Within r²SCAN+D3(BJ), monoclinic ScSbSe₃ (P2₁/m) (-1% uniaxial strain along [100]) (remark: without LO-TO splitting) is found to have a top zone-centre optical mode of 269 1/cm.
Within optB88-vdW, tetragonal LaZnSi (I4₁md) (remark: doubtful: it includes the strain energy of another functional's geometry) is found to have an E_f of -0.62 eV/atom.
rhombohedral Mo₂Mn₃Si (R-3m) was studied in DFT-r2SCAN, where its E_f equals -0.15 eV/atom.
WPd2 (Immm) was studied in EAM (force field), where its lowest q = 0 optical phonon frequency ν_opt (minus sign if imaginary) equals 83.18 1/cm.